{"formula": "Ba5Bi2O2", "sg": "P4/mmm", "case": "neutral missing Bi atom (8-fold site), 36-atom cell", "xc": "EV93", "remark": "doubtful: the moment doesn't fit the electron count, so bands are partly filled on this k-mesh", "theoretical HOMO-LUMO energy gap ΔEHL [eV]": 0.000}
{"formula": "Ba2Mg3Zn", "sg": "R-3m", "case": "In at the Mg position, 1 in 12", "xc": "r2SCAN+SOC", "remark": "doubtful: it includes the strain energy of another functional's geometry", "substitution energy E_sub [eV]": -1.04}
{"formula": "LiLuNiGe", "sg": "F-43m", "case": "neutral missing Li atom, 32-atom cell, from the pure elements", "xc": "DFT-HSE06", "remark": "doubtful: it includes the strain energy of another functional's geometry", "formation energy [eV]": -0.05}
{"formula": "HfZrNb3MoN6", "sg": "Amm2", "xc": "PET-OMAD-S (machine-learned potential)", "average volume per atom [Å3/atom]": 10.7}
{"formula": "WPt3Cu2", "sg": "P4/mmm", "case": "(101) surface plane, 8.0 Å film", "xc": "DFT-r2SCAN", "avg. NN distance rNN [Å]": 2.557, "slab thickness d between the centres of the outermost atoms [Å]": 7.197, "minimum interatomic distance [Å]": 2.361}
{"formula": "α-Sn", "sg": "Fd-3m", "case": "Pt substituting for Sn, 1 in 32", "xc": "TM", "density of electronic states g(E) within roughly 0.4 eV on either side of the Fermi level [states/eV per atom]": 0.255}
{"formula": "Co6PdNi", "sg": "P3m1", "case": "Cu at the Co position (site 5 of 6), 4.17% Cu", "xc": "r2SCAN+rVV10", "density of electronic states g(E) within roughly 0.4 eV on either side of the Fermi level [states/eV per atom]": 0.785, "spin polarisation near the Fermi level [%]": -66.68, "total spin magnetic moment of the cell [Bohr magnetons]": 46.2, "highest spin moment of any atom [Bohr magnetons]": 2.058}
{"formula": "Sr5MgZn2", "sg": "Fmmm", "case": "La at the Sr position (9-fold site), 1 in 20", "xc": "BEEF-vdW", "remark": "doubtful: it includes the strain energy of another functional's geometry", "substitution energy E_sub [eV]": 0.30}